Simulation summary

PBE predicts that Ti4Fe2O [C2/m] (+1% biaxial strain in the (001) plane) (remark: doubtful) has an average DOS within approximately ±0.2 eV of the Fermi level of 0.948 states/eV per atom, an E_strain of 1.850 meV/atom and a mean biaxial stress (tension positive) of 2.206 GPa.

PW91 predicts that TaNbN2 [Pmm2, no. 25] has an average DOS within approximately ±0.2 eV of the Fermi level of 0.060 states/eV per atom.

PBEsol gives NbRh [P4/mmm, no. 123] an average DOS within approximately ±0.2 eV of the Fermi level of 0.808 states/eV per atom, a Fermi-surface average of vF of 6.171 10⁵ m/s, a Voigt–Reuss–Hill shear modulus of 88.69 GPa, a Young's modulus E in the Hill approximation of 237.5 GPa, an elastic stiffness c11 of 402.1 GPa and an elastic stiffness c12 of 134.3 GPa.

PBE predicts that Pd3Ni3GeSi2 [P-6, no. 174] has an average DOS within approximately ±0.2 eV of the Fermi level of 0.248 states/eV per atom.

r²SCAN predicts that AlCu [P4/mmm, no. 123] (+2% (110) biaxial strain) has an average DOS within approximately ±0.2 eV of the Fermi level of 0.296 states/eV per atom, a Fermi-surface average of vF of 9.487 10⁵ m/s, an E_strain of 9.035 meV/atom and a mean biaxial stress (tension positive) of 5.186 GPa.

r²SCAN gives HAuO2 [Pnnm, no. 58] (external pressure of 10 GPa) an average DOS within approximately ±0.2 eV of the Fermi level of 0.377 states/eV per atom and a ΔH relative to Pmn21 of 6.940 meV/atom.

WC predicts that Sc2PCl [Fmmm, no. 69] (external pressure of 3 GPa) has an average DOS within approximately ±0.2 eV of the Fermi level of 0.681 states/eV per atom.

GFN1-xTB (tight binding) predicts that GeSi4C4Sn [R3m] (-0.8% biaxial strain in the (0001) plane) has an average DOS within approximately ±0.2 eV of the Fermi level of 0.103 states/eV per atom.

PBE predicts that CaPd2As2 [I4/mmm, no. 139] ((001) plane strained biaxially by +3%, remaining dimensions unchanged) has an average DOS within approximately ±0.2 eV of the Fermi level of 0.420 states/eV per atom, an E_strain of 17.74 meV/atom and a mean biaxial stress (tension positive) of 4.421 GPa.

PBEsol predicts that ZrN [P63/mmc] (on the lattice of NbN) has an average DOS within approximately ±0.2 eV of the Fermi level of 0.296 states/eV per atom and a Fermi-surface average of vF of 5.335 10⁵ m/s.

revTPSS gives CuCd4P3 [P-6m2, no. 187] (external pressure of 1 GPa) an average DOS within approximately ±0.2 eV of the Fermi level of 0.282 states/eV per atom.

PBE predicts that half-Heusler MgAuSn has an average DOS within approximately ±0.2 eV of the Fermi level of 0.341 states/eV per atom and a Fermi-surface average of vF of 10.03 10⁵ m/s.

WC gives Ni4GeSi3 [Amm2, no. 38] (+1.5% (001) biaxial strain) an average DOS within approximately ±0.2 eV of the Fermi level of 0.303 states/eV per atom.

LDA gives PbSn [I-4m2] an average DOS within approximately ±0.2 eV of the Fermi level of 0.587 states/eV per atom and a Fermi-surface average of vF of 11.47 10⁵ m/s.

PBEsol predicts that Cu2AgIn [F-43m, no. 216] (at the lattice parameters of Li2AgIn) has an average DOS within approximately ±0.2 eV of the Fermi level of 0.288 states/eV per atom and a Fermi-surface average of vF of 12.32 10⁵ m/s.

PBEsol gives Pt2Pd2GeSi3 [Pm] (-1.5% uniaxial strain along [010]) an average DOS within approximately ±0.2 eV of the Fermi level of 0.282 states/eV per atom, an E_strain of 0.943 meV/atom and an axial stress under uniaxial loading (tensile positive) of -1.272 GPa.

r²SCAN gives NbMo2GeSi5 [Cm, no. 8] an average DOS within approximately ±0.2 eV of the Fermi level of 0.295 states/eV per atom.

TPSS gives L12 MgAg3 [Pm-3m, no. 221] (+1.5% (001) biaxial strain) an average DOS within approximately ±0.2 eV of the Fermi level of 0.291 states/eV per atom, a Fermi-surface average of vF of 12.24 10⁵ m/s and a mean biaxial stress (tension positive) of 1.318 GPa.

PBEsol predicts that HfTiCN [R3m, no. 160] (at the lattice parameters of HfZrCN) has an average DOS within approximately ±0.2 eV of the Fermi level of 0.350 states/eV per atom, a Fermi-surface average of vF of 5.785 10⁵ m/s, an unscreened plasma energy averaged over polarisation directions of 5.608 eV, a bare in-plane plasma frequency ωp,ab of 5.735 eV, a c-axis unscreened plasma energy of 5.344 eV and a (ρλ)_avg over directions of 10.20 10⁻¹⁶ Ω m².

rev-vdW-DF2 gives KSn2SbF2 [P-6m2, no. 187] (external pressure of 2 GPa) an average DOS within approximately ±0.2 eV of the Fermi level of 0.130 states/eV per atom.

optB88-vdW predicts that NbWS3Se [P3m1] (+1% biaxial strain in the (0001) plane) has an average DOS within approximately ±0.2 eV of the Fermi level of 0.463 states/eV per atom.

LDA gives RuSn2 [I4/mcm, no. 140] an average DOS within approximately ±0.2 eV of the Fermi level of 0.665 states/eV per atom.

r²SCAN predicts that ZrTaSi2 [P4/mmm] has an average DOS within approximately ±0.2 eV of the Fermi level of 0.483 states/eV per atom and a Fermi-surface average of vF of 5.006 10⁵ m/s.

PW91 gives NbWMo [P3m1] (at 4 GPa) an average DOS within approximately ±0.2 eV of the Fermi level of 0.496 states/eV per atom and a Fermi-surface average of vF of 7.846 10⁵ m/s.

TPSS gives BiSb3Se2Te4 [Imm2] (at 1 GPa) an average DOS within approximately ±0.2 eV of the Fermi level of 0.577 states/eV per atom.

PBE+D3(BJ) gives CdSbSnI [Pmmn] (at 1 GPa) an average DOS within approximately ±0.2 eV of the Fermi level of 0.367 states/eV per atom.

r²SCAN predicts that RuPdNi2Ge4 [Pm, no. 6] has an average DOS within approximately ±0.2 eV of the Fermi level of 0.326 states/eV per atom.

optB88-vdW gives a sheet of vanadium diselenide (+1% uniaxial strain along the shortest lattice vector) (remark: not the ground state; doubtful) an average DOS within approximately ±0.2 eV of the Fermi level of 0.631 states/eV per atom, a spin polarisation near the Fermi level of -14.57 % and a highest spin moment of any atom of 0.437 μ_B.

PBEsol predicts that Sr2CeWS6 [P4/mmm, no. 123] has an average DOS within approximately ±0.2 eV of the Fermi level of 0.474 states/eV per atom and a spin polarisation near the Fermi level of -0.15 %.

r²SCAN+D3(BJ) predicts that TaNbS3Se [P3m1, no. 156] has an average DOS within approximately ±0.2 eV of the Fermi level of 0.829 states/eV per atom.

Experiment gives Ni (Fm-3m) a shear modulus of 79.3 GPa (cold drawn), a Young's modulus of 199.5 GPa (fcc) and a C11 of 247 GPa (cubic, single crystal, 298 K). PBEsol predicts that nickel has an average DOS within approximately ±0.2 eV of the Fermi level of 1.631 states/eV per atom, a Fermi-surface average of vF of 2.919 10⁵ m/s, a spin polarisation near the Fermi level of -79.28 %, a Voigt–Reuss–Hill shear modulus of 110.8 GPa, a Young's modulus E in the Hill approximation of 286.6 GPa and an elastic stiffness c11 of 322.4 GPa.

SCAN gives VW3MoC4N [Cm, no. 8] (uniaxial [100] strain of +1.5%) an average DOS within approximately ±0.2 eV of the Fermi level of 0.147 states/eV per atom.